First-principles data

α-cristobalite SiO2(101) with 4.9 single silanols per nm², band of the O-H stretch of OH bonded to Hf (the 3rd highest in wavenumber of 3 such; one mode per cell) at the reacting site before the step Hf-O-H* + Zr(NMe2)4 → Hf-O-Zr(NMe2)3* + HNMe2 (earlier: HfCl4 binds at O-H and loses Cl as HCl, then H2O replaces the grafted group's Cl with OH, releasing HCl (three times)), 1.6 nm² cell | r2SCAN+rVV10 (remark: such values missed their lab check in r2SCAN+rVV10) | wave number (harmonic) 3807 1/cm | anharmonic frequency (Morse estimate) 3623 1/cm | ν̃_harm with H replaced by ²H 2771 1/cm